Computed values

AlRuBa2O6 in Fm-3m by PBEsol+DMFT (remark: not the ground state) -> long-time d-shell moment in the paramagnet (maximum over sites) 2.323 μ_B, max. instantaneous d moment 2.647 μ_B
Ni4Y2GeAs3 in P-4m2, neutral Ni monovacancy (site 1 of 3), calculated in a cell of 30 atoms by PBEsol+DMFT -> long-time d-shell moment in the paramagnet (maximum over sites) 0.071 μ_B, max. instantaneous d moment 0.988 μ_B
BiRu2Sc(110) in Fm-3m, 9.1 Å thin film by PBEsol+DMFT -> long-time d-shell moment in the paramagnet (maximum over sites) 0.130 μ_B, max. instantaneous d moment 1.450 μ_B, quasiparticle mass renormalization 1.164
Sn2TiO4 in P42/mbc, Fe substituting for Sn, 1 in 8 by PBEsol+DMFT -> long-time d-shell moment in the paramagnet (maximum over sites) 3.831 μ_B, max. instantaneous d moment 3.863 μ_B
FeCo2B in Pnma, (010) surface, 6.5 Å film by PBEsol+DMFT -> long-time d-shell moment in the paramagnet (maximum over sites) 1.890 μ_B, max. instantaneous d moment 2.387 μ_B
CsVS3, (100) film, about 10 Å thick (on the ordered crystal's own axes) by PBEsol+DMFT -> long-time d-shell moment in the paramagnet (maximum over sites) 0.973 μ_B, max. instantaneous d moment 1.942 μ_B
L12 Pt3Mn, Li-for-Mn substitution, 1 in every 8 substituted by PBEsol+DMFT -> long-time d-shell moment in the paramagnet (maximum over sites) 3.983 μ_B, max. instantaneous d moment 4.085 μ_B
Pt5NiAs in Pmmm, Sn substituting for As, 1 in 4 by PBEsol+DMFT -> long-time d-shell moment in the paramagnet (maximum over sites) 0.533 μ_B, max. instantaneous d moment 1.064 μ_B
AlFeCo2 in Fm-3m, Zn-for-Co substitution, 1 in every 16 substituted by PBEsol+DMFT -> long-time d-shell moment in the paramagnet (maximum over sites) 2.544 μ_B, max. instantaneous d moment 2.758 μ_B
TiNbO4 in I41md, (110) surface, 9.4 Å film by PBEsol+DMFT -> long-time d-shell moment in the paramagnet (maximum over sites) 0.190 μ_B, max. instantaneous d moment 1.439 μ_B
Bi4Ni(101) in P4/nbm, 9.0 Å thin film by PBEsol+DMFT -> long-time d-shell moment in the paramagnet (maximum over sites) 0.054 μ_B, max. instantaneous d moment 0.966 μ_B, quasiparticle mass renormalization 1.065
NiPd3(100) in I4/mmm, 5.7 Å thin film by PBEsol+DMFT -> long-time d-shell moment in the paramagnet (maximum over sites) 0.917 μ_B, max. instantaneous d moment 1.057 μ_B